First-principles data

InP (001) (2x4 mixed-dimer reconstruction, otherwise clean), reaction C2H5* → C2H5(g) (desorption of a radical) at a surface In atom, next to an unterminated P atom, 2.77 nm² supercell by HSE06-D3(BJ)//r2SCAN+rVV10 (remark: not checked against measurements) -> desorption reaction energy 0.96 eV
InGaZnO4 (P2/m), Li on Zn's site next to N on O's site, Ga and Zn ordered in rows, charge -1, spin 1/2, on the O site with 2 Ga and 2 Zn at a mean 2.03 Å, about Cs symmetry, nucleus: Zn with 1 N at 1.96 Å and 3 O at 1.98 to 2.05 Å, 1.96 Å from the atom with the most spin by r2SCAN on HSE06 geometries (remark: the isotropic part lacks core polarization) -> a_iso(⁶⁷Zn) -29.8 MHz, ⁶⁷Zn anisotropic hyperfine constant b (A∥ = a + 2b) -1.56 MHz
splitting of surface-bound C2H2 into 2 surface-bound CH fragments on rhodium(111) with a pre-existing oxygen coverage of 11.9 atoms per nm², cell cross-section 1.01 nm^2 by rev-vdW-DF2 (remark: the layer rearranges into a higher form than its reference, and a lower one may exist) -> stretched C–C distance of the dissociating bond in the transition state 1.87 Å, magnitude of the TS imaginary frequency with the slab atoms held fixed 580 cm^-1, net atomic Bader charges summed over the adsorbate in the transition state -0.30 e, zero-point vibrational energy correction to the forward reaction barrier -0.08 eV
amorphous Al2O3 with 7.2 OH/nm², isopropoxodimethylaluminium adsorbed on a full inhibitor layer of (dimethylamino)trimethylsilane (bound by SiMe3(NMe2) + H* → SiC3H9* + C2H7N; 2.7 per nm²), simulation cell cross-section 1.11 nm² by transition-state theory on optB88-vdW//r2SCAN+rVV10 (remark: not checked against measurements; one patch of a glass that a learned potential made; the slab has a lower form; with estimated vibrations) -> activation energy for molecular desorption from the Arrhenius equation at 250 °C 1.30 eV, decadic logarithm of the molecular desorption rate constant in s⁻¹ at 150 °C 7.7, decadic logarithm of the molecular desorption rate constant in s⁻¹ at 250 °C 10.6, decadic logarithm of the molecular desorption rate constant in s⁻¹ at 350 °C 12.6
CH3C(C)C(CH2)CH3 + O → CH3C(CH2)C(C)CH2 + OH reaction with all species adsorbed on Ru(10-15) by rev-vdW-DF2 (remark: this method missed its lab check) -> activation energy relative to the separately adsorbed reactants 1.34 eV
Ru(0001), with a full layer of H in fcc hollows versus amorphous SiO2 with 4.1 OH per nm², initial uptake of MoCl5 with no inhibitor, precursor at 10 Pa by transition-state theory on rev-vdW-DF2//r2SCAN+rVV10 (no better than guessing on published processes) (remark: this method missed its lab check on sticking probabilities; first steps on ideal surfaces, not a film's selectivity; one patch of a glass that a learned potential made; the limits are for a further step that takes 1 s or no time; the slab has a lower form; this approach missed its lab check on selectivity; uptake on SiO2 may be too low) -> lower limit of log10 of the uptake rate on H-covered Ru over that on SiO2 (250 °C) -9.4, lower limit of log10 of the uptake rate on H-covered Ru over that on SiO2 (400 °C) -10.0, lower limit of log10 of the uptake rate on H-covered Ru over that on SiO2 (550 °C) -10.4, upper limit of log10 of the uptake rate on H-covered Ru over that on SiO2 (250 °C) -2.0, upper limit of log10 of the uptake rate on H-covered Ru over that on SiO2 (400 °C) -1.7, upper limit of log10 of the uptake rate on H-covered Ru over that on SiO2 (550 °C) -1.5
gaseous Ru(OMe)2, name: dimethoxoruthenium by ωB97X-D3(BJ) -> ZPE correction 2.238 eV
NiAl(110) + 8.7 Br/nm² (adsorbed on the bare surface), 0.92 nm^2 surface supercell by r2SCAN+rVV10 -> mean Bader charge (added Br bonded to 2 Al and 1 Ni) -0.67 e, mean Br-Ni bond length (added Br bonded to 2 Al and 1 Ni) 2.451 Å, mean Br-Al bond length (added Br bonded to 2 Al and 1 Ni) 2.639 Å
gaseous Ir(OMe)3⁺, doublet, cation of: trimethoxoiridium by ωB97X-D3(BJ) -> ZPE correction 3.443 eV
amorphous In-Ga-Zn oxide (In:Ga:Zn = 5:1:6), In atom (bonded to 6 O; 2.62 Å from the defect) at interstitial H (charge -1; as H on metal; nearest metals Zn at 1.7 Å, In at 2.0 Å, In at 2.6 Å, Zn at 3.0 Å and Ga at 3.1 Å) by r²SCAN (remark: such values missed their lab check, which had only other elements; a learned potential made the glass; usually not the lowest form at this charge) -> ¹¹⁵In NMR quadrupolar coupling parameter C_Q 184 MHz, asymmetry parameter η of the electric field gradient tensor 0.63
TiSi (Pnma, No. 62), O trapped at a vacancy of Ti, oxygen with 1 Si and 2 Ti in its coordination shell by r²SCAN -> Bader charge on O -1.46 e, Bader atomic volume of oxygen 11.4 Å3
amorphous In-Ga-Zn oxide (In:Ga:Zn = 1:4:1), Ga atom (with a share of the trapped electrons; neighbours O at 1.85, 1.88 and 2.08 Å; nearest metal In at 2.65 Å; 3.49 Å from the defect) at interstitial H (charge -1; as a hydroxyl; nearest metals Ga at 2.4 Å, In at 2.4 Å, Ga at 2.6 Å, Ga at 2.7 Å and Ga at 3.3 Å) by r²SCAN (remark: a learned potential made the glass; metals trap two of the electrons, and in HSE06 such forms are almost never as stable as charge +1; includes a lasting rearrangement of the glass) -> increase in s-electron count within the atomic sphere relative to the same atom without the defect 0.13